{"compound": "ordered ZrTe₂.₅S₀.₅", "space_group": "Pm", "method": "LAK", "remark": "doubtful: it includes the strain energy of another functional's geometry", "ZrS₃–ZrTe₃ mixing energy (P21/m endmembers as reference) [meV per atom]": 23.51}
{"compound": "ZrTe₂S", "space_group": "P2₁/m", "method": "LAK", "remark": "doubtful: it includes the strain energy of another functional's geometry", "ZrS₃–ZrTe₃ mixing energy (P21/m endmembers as reference) [meV per atom]": 69.39}